DFT results

Q: What does GGA-PBE give for an isolated sheet of tin selenide (SnSe2)?
A: The CBM depth below vacuum is 5.26 eV.

Q: What does HSE give for the (11-20) surface of SnGe2SeTe2 in P3m1 (4.1 Å film)?
A: The CBM depth below vacuum is 3.77 eV.

Q: What does PBE+D3 give for an oxygen-on-nitrogen substitution (ON) (site 1 of 6) in indium gallium nitride (InGa5N6) in Cm (1 in 18)?
A: The theoretical largest E_g near the Fermi energy is 0.979 eV and the theoretical occupied-unoccupied gap is 0.000 eV.

Q: What does GGA-PBE give for ruthenium nickel germanide (RuNiGe2) in Pmn2_1?
A: The E_f is -0.30 eV/atom.